At the MACE-MPA-0 (machine-learned potential) level, Cu₄Sc₃Si₂ (101̄0) in No. 189 (21.9 Å film) shows a surface energy γ of 1.67 J/m2.
According to PET-MAD-S 1.6 (machine-learned potential), ordered Cd₀.₈Hg₀.₂S₀.₈Se₀.₂ (010) in No. 44 (6.3 Å film) has a surface energy γ of 0.43 J/m2.
According to r2SCAN, Zn₃Ag₂Au₆ (100) in No. 12 (9.2 Å film) has a surface energy γ of 1.03 J/m2.
At the HSE06 level, RuZr₄ (110) in No. 87 (11.0 Å film) (remark: doubtful: it includes the strain energy of another functional's geometry) shows a surface energy γ of 1.59 J/m2.
At the HSE06 level, ordered Mg₀.₄Zn₀.₆S₀.₄Te₀.₆ (112̄0) in No. 160 (8.4 Å film) shows a surface energy γ of 0.26 J/m2.
According to r2SCAN, ScCaB₄ (112̄0) in No. 191 (9.5 Å film) has a surface energy γ of 2.10 J/m2.
At the r²SCAN+SOC level, W₂Sc₂C₃ (001) in No. 12 (10.3 Å film) (remark: doubtful: it includes the strain energy of another functional's geometry) shows a surface energy γ of 2.26 J/m2.
At the SevenNet-0 (machine-learned potential) level, Co₃Rh₂ (101̄1) in No. 166 (6.7 Å film) shows a surface energy γ of 2.16 J/m2.
According to PET-OMat-S (machine-learned potential), GaFe₆ (0001) in No. 166 (11.4 Å film) has a surface energy γ of 2.86 J/m2.
At the PBEsol level, RhZrMg₂ (110) in No. 99 (6.9 Å film) shows a surface energy γ of 1.28 J/m2.
At the SevenNet-l3i5+D3(BJ) (machine-learned potential) level, the (100) surface of TaAsO5 in P4/n (16.6 Å film) shows a surface energy γ of 1.26 J/m2.
At the PET-OMat-S (machine-learned potential) level, ZrNiP₂ (100) in No. 129 (5.4 Å film) shows a surface energy γ of 1.52 J/m2.
According to r²SCAN+D3(BJ), PdBaGe (001) in No. 198 (13.5 Å film) has a surface energy γ of 1.10 J/m2.
At the PBEsol level, Sn₂Nb (001) in No. 139 (13.9 Å film) shows a surface energy γ of 1.16 J/m2.
According to HSE06, Ga₂Ni₅Sb (100) in No. 139 (3.7 Å film) (remark: doubtful: it includes the strain energy of another functional's geometry) has a surface energy γ of 1.42 J/m2.
According to r2SCAN, AlPd₈Fe₂ (001) in No. 12 (11.6 Å film) has a surface energy γ of 1.84 J/m2.
According to r²SCAN+SOC, Sn₂Ga₃PtCa₃ (101̄0) in No. 189 (12.5 Å film) (remark: doubtful: it includes the strain energy of another functional's geometry) has a surface energy γ of 0.79 J/m2.
At the HSE06 level, GaCa₂Sr (110) in No. 123 (10.6 Å film) (remark: doubtful: it includes the strain energy of another functional's geometry) shows a surface energy γ of 0.46 J/m2.
According to PBEsol, Mg₆Si₂N (111) in No. 225 (14.6 Å film) has a surface energy γ of 0.81 J/m2.
According to PBEsol, SnZr₈ (110) in No. 139 (13.6 Å film) has a surface energy γ of 1.83 J/m2.
According to PET-OMat-S (machine-learned potential), SnCaBa (001) in No. 62 (4.8 Å film) has a surface energy γ of 0.40 J/m2.
At the LDA level, AlCuNi (010) in No. 63 (17.6 Å film) (remark: doubtful: it includes the strain energy of another functional's geometry) shows a surface energy γ of 2.24 J/m2.
According to r²SCAN+SOC, the (001) surface of HfTiSi in P4/nmm (14.5 Å film) has a surface energy γ of 2.02 J/m2.
According to HSE06, the (11-20) surface of RhPd in P3m1 (5.4 Å film) (remark: doubtful: it includes the strain energy of another functional's geometry) has a surface energy γ of 1.99 J/m2.